Simulation summary

We ran r²SCAN on neutral Hf on the Ga site (Hf_Ga) in Ga3Hf3Sb3Ti7 [P-62m] (32-atom supercell) and found that its mean density of states in a window of roughly ±0.4 eV centred on E_F is 0.768 states/eV per atom. We ran r²SCAN on the (10-11) surface of Ta10Ge7 [P-31m] (8.4 Å film) and found that its average nearest-neighbor distance is 2.611 Å, its slab thickness between the outermost nuclei is 7.397 Å and its smallest interatomic separation is 2.529 Å.